ScZrBi [I4/mmm] by r²SCAN → average volume per atom 24 Å³ per atom
NbAl2 [P6/mmm] by HSE06 → average volume per atom 16 Å³ per atom
Ba₄Pt₂ZnCuSb₄ [Imm2], ε_[001] = -1%, uniaxial by r²SCAN → average volume per atom 30 Å³ per atom
GaAl₃N₄ [Pm] by PBEsol+D3(BJ) → average volume per atom 11 Å³ per atom